First-principles data

Calculations on PdRh2 (space group P-3m1) with r2SCAN yield a volume of 14.1 Å³/atom.
With MACE-MPA-0 (machine-learned potential), we obtain for tetragonal WNb4 (space group I4/m) (ε_biax = +1.5% in the (001) plane) a volume of 17.9 Å³/atom.
With r2SCAN+SOC, we obtain for tetragonal NbTa5N6 (space group I4/mmm) a volume of 12.6 Å³/atom.
With PBEsol, we obtain for monoclinic Sc2Zr4C3 (space group C2/m) a volume of 16.9 Å³/atom.
With PBEsol, we obtain for trigonal Zn5Hg3S8 (space group P3m1) a volume of 21.4 Å³/atom.
With r2SCAN, we obtain for tetragonal PtAu5 (space group P4/mmm) a volume of 17.1 Å³/atom.
With TPSS, we obtain for tetragonal SnSi7 (space group P-4m2) (ε_biax = -1% in the (001) plane) a volume of 21.6 Å³/atom.
With HSE06, we obtain for Mg5ZnS2Se2Te2 (space group P1) a volume of 26.6 Å³/atom.